Computed values

Crystal	Symmetry	observed	Theory	Result
Sr2CaBiO6	R-3, no. 148	-	r²SCAN	m(O) 0.16 μB
La2SiO4I2	P-1, no. 2	-	r2SCAN+rVV10 shifted to the HSE06 gap	long-wavelength limit of the optical refractive index n∞ 1.97; ε∞ 3.88; index of refraction n for 589 nm light 2.02; Δn(λ → ∞) 0.043; birefringence (λ = 589 nm) 0.048; Abbe number 27
Bi2(SO4)3	R-3, no. 148	-	r2SCAN shifted to the HSE06 gap	direct absorption edge (α = 1 μm⁻¹) 5.98 eV; calculated optical absorption onset relative to Eg 0.00 eV; direct absorption edge (α = 10 μm⁻¹) 6.00 eV; optical absorption coefficient for vertical transitions at a wavelength of 589 nm 0.00 per μm; ideal solar cell efficiency for a 0.5 μm thick absorber with direct absorption only 0.0 %
C14H38N8NiO12	P-1, no. 2	-	r2SCAN+rVV10	saturation magnetisation μ_0M_s 0.040 T
LaAg5Al2	Immm, no. 71	-	r²SCAN	cell volume per atom 20.2 Å³ per atom
RbBi2(SeO3)F5	P2_1/c, no. 14	-	r²SCAN	average Bader volume of Rb 24.1 Å3; average Bader volume of Bi 17.0 Å3; average Bader volume of Se 15.2 Å3; average Bader volume of O 13.9 Å3; average Bader volume of F 14.6 Å3
HfTi2AlN	P4/mmm, no. 123	-	r²SCAN	average interband ε₂ between 800 and 2500 nm 30
Fe3TeO8	P2, no. 3	-	r2SCAN+U	2p orbital population per O atom (occupied states) 5.1; centroid of the occupied O 2p PDOS (E_VBM = 0) -2.95 eV
ZnCoON	P4/nmm	-	r²SCAN	bulk modulus 156 GPa
Pt2CuAu8	C2/m, no. 12	-	r²SCAN	density of states at the Fermi level 0.32 per eV per atom
α'-Sr2SiO4	Pnma, no. 62	-	r²SCAN	avg. Bader charge (Sr) 1.64 e; avg. Bader charge (Si) 3.29 e; avg. Bader charge (O) -1.64 e
RhAu5Zn8	I-4, no. 82	-	r²SCAN	imaginary part of the interband dielectric function at 0.5 eV 139; imaginary part of the interband dielectric function at 0.75 eV 79; imaginary part of the interband dielectric function at 1 eV 48; imaginary part of the interband dielectric function at 1.25 eV 36; imaginary part of the interband dielectric function at 1.5 eV 29; imaginary part of the interband dielectric function at 2 eV 19
La6Ag3Au	P2_1/m, no. 11	-	r²SCAN	cell volume per atom 29.8 Å³ per atom
MgAu4Al2	P6_3/mmc, no. 194	-	r²SCAN	heat of formation -0.41 eV per atom
Zn3(PO4)2	P-1	Zn3(PO4)2 (monoclinic): formation enthalpy = -2900 kJ/mol	r²SCAN	heat of formation -2.12 eV per atom
TiCo6P4	P-6m2, no. 187	-	r²SCAN	elastic modulus c11 394 GPa; elastic modulus c12 154 GPa; elastic modulus c13 155 GPa; elastic modulus c33 385 GPa; elastic modulus c44 88.5 GPa
InGa3Sb4	P-43m, no. 215	-	r2SCAN+rVV10	(Vxx − Vyy)/Vzz at the Sb site 0.00; Sb quadrupolar coupling magnitude 55.4 MHz; position of the highest-frequency peak in the antimony NQR spectrum 16.6 MHz
Cu2IrS4	Imma, no. 74	-	r²SCAN	Drude plasma energy ħΩ_p 2.10 eV; RMS Fermi velocity 2.13 ×10⁵ m/s; λ × ρ0 26.8 ×10⁻¹⁶ Ω m²; minimum plasma frequency 1.76 eV; max. plasma freq. 2.61 eV; resistivity–mean free path product along the best axis 18.5 ×10⁻¹⁶ Ω m²
EuBe13	Fm-3c, no. 226	-	r²SCAN	elastic modulus c11 285 GPa; elastic modulus c12 11.6 GPa; elastic modulus c44 119 GPa
Mn4TiS8	R-3m	-	r²SCAN	resistivity–mean free path product along the worst axis 41.8 ×10⁻¹⁶ Ω m²; current spin polarisation P 100 %
C3H5N7O7	Pc, no. 7	-	r2SCAN+rVV10	2p orbital population per N atom (occupied states) 2.6; centroid of the occupied N 2p PDOS (E_VBM = 0) -6.38 eV
La4CuN	Pmmn, no. 59	-	r²SCAN	imaginary part of the interband dielectric function at 0.5 eV 63; imaginary part of the interband dielectric function at 0.75 eV 42; imaginary part of the interband dielectric function at 1 eV 29; imaginary part of the interband dielectric function at 1.25 eV 24; imaginary part of the interband dielectric function at 1.5 eV 17; imaginary part of the interband dielectric function at 2 eV 14
Pr2O3	Ia-3, no. 206	formation enthalpy = -1827 kJ/mol (C-type (bcc), 298.15 K)	r²SCAN	heat of formation -3.55 eV per atom
Sc4HfGa5	P4/mmm, no. 123	-	r²SCAN	imaginary part of the interband dielectric function at 0.5 eV 37; imaginary part of the interband dielectric function at 0.75 eV 29; imaginary part of the interband dielectric function at 1 eV 32; imaginary part of the interband dielectric function at 1.25 eV 22; imaginary part of the interband dielectric function at 1.5 eV 17; imaginary part of the interband dielectric function at 2 eV 17